Computed values

compound	space group	case	theory	remark	⁹¹Zr Fermi contact term A_iso [MHz]
monoclinic ZrO2	P21/c	vacancy of O, charge -1, spin 1/2, on the O site with 4 Zr at a mean 2.21 Å, about C1 symmetry, nucleus: Zr with 6 O at 2.07 to 2.26 Å, 3.43 Å from the atom with the most spin	DD-PBE0 on HSE06 geometries	hardly checked against measurements for such a metal; much of the isotropic part may be the PAW potential's error; the isotropic part is numerically unsure by about 3 MHz; the orbital term is left out, and may be large; the isotropic part lacks core polarization	-15.4